{"compound": "nickel monosilicide", "space_group": "Pnma", "system": "random substitution of nickel by rhodium, 3.1 defects per 100 lattice sites, i.e. 6% of the Ni sublattice", "method": "r2SCAN on PBEsol geometries", "DOS at EF [states/(eV atom)]": 0.25}